Task: estimate the r²SCAN with independent particles and HSE06's gap, at 355 nm result for monoclinic BaWO3F2 [P21, No. 4] (gap: HSE06, wavelength: 355, thickness: 500).
Answer: sub-direct-gap refractive index n(355 nm) 1.90 and birefringence Δn at 355 nm for a photon energy below the direct gap 0.152

Task: estimate the r²SCAN with independent particles and HSE06's gap, at 355 nm result for monoclinic Zn8Si18O41(BO3)2 [C2, No. 5] (gap: HSE06, wavelength: 355, thickness: 500).
Answer: sub-direct-gap refractive index n(355 nm) 1.56 and birefringence Δn at 355 nm for a photon energy below the direct gap 0.014